First-principles data

Compound & Symmetry & Case & Theory & Remark & Result \\
\hline
Mo1 Se1 Te3 W1 & P-6m2 & vanadium on the tungsten site (next to 6 Te), 1/6 substitution & HSEsol & doubtful: the k-mesh, or the interpolation on it, may be too coarse & net μ_spin per cell 0.001 μB; highest spin magnetic moment among all atomic sites 0.093 μB \\
In3 N1 P2 & P3m1 & neutral nitrogen vacancy defect (v_N) (site 2 of 2), calculated in a cell of 36 atoms & vdW-DF & - & net μ_spin per cell 0.970 μB; highest spin magnetic moment among all atomic sites 0.143 μB \\
F6 In1 Mo1 & R-3 & tungsten on the molybdenum site (W_Mo), 1/4 substitution & MS1 & - & net μ_spin per cell 6 μB; highest spin magnetic moment among all atomic sites 2.597 μB \\
Ac1 O3 Sc1 & Imma & zirconium on the actinium site (Zr_Ac), 1/8 substitution & r²SCAN & - & net μ_spin per cell 1 μB \\
scheelite-type ScVO4 & I41/a & neutral V vacancy, 24-atom cell & TASK & - & net μ_spin per cell 5 μB; highest spin magnetic moment among all atomic sites 0.926 μB \\
Ca2Ga2O5 & Ima2 & Zn substituting for Ga (6-fold site), 1 in 8 & GGA-PBEsol & doubtful: the moment doesn't fit the electron count, so bands are partly filled on this k-mesh & net μ_spin per cell 0.551 μB; highest spin magnetic moment among all atomic sites 0.079 μB \\
ordered BaSe0.25Te0.75 & Cmmm & neutral barium vacancy defect (v_Ba) (next to 2 Se and 4 Te), calculated in a cell of 32 atoms & PBEsol+SOC & doubtful: the moment doesn't fit the electron count, so bands are partly filled on this k-mesh & net μ_spin per cell 0.851 μB; highest spin magnetic moment among all atomic sites 0.114 μB; max. abs. orbital moment on a single atom 0.035 μB \\
ilmenite-type lithium metaniobate & R-3 & gadolinium on the niobium site (Gd_Nb), 1/8 substitution & r²SCAN & - & net μ_spin per cell 7 μB; highest spin magnetic moment among all atomic sites 6.802 μB \\
Cu1 Fe1 I4 & C2 & ruthenium on the iron site (Ru_Fe), 1/6 substitution & DFT-LDA & doubtful: a missing or small moment may come from starting with too little spin, or none & net μ_spin per cell 3.999 μB \\
cubic boron nitride & - & neutral interstitial fluorine (F_i), calculated in a cell of 54 atoms & DFT-LDA & - & net μ_spin per cell 1 μB; highest spin magnetic moment among all atomic sites 0.291 μB \\
Cu1 La1 Mg1 P2 & P3m1 & antimony on the magnesium site (Sb_Mg), 1/6 substitution & r²SCAN & doubtful & net μ_spin per cell 0.037 μB; highest spin magnetic moment among all atomic sites 0.002 μB \\
Cd5 Hg1 S1 Se5 & R3 & neutral interstitial hydrogen (H_i), calculated in a cell of 24 atoms & r2SCAN+D4 & doubtful: the moment doesn't fit the electron count, so bands are partly filled on this k-mesh & net μ_spin per cell 0.778 μB; highest spin magnetic moment among all atomic sites 0.177 μB \\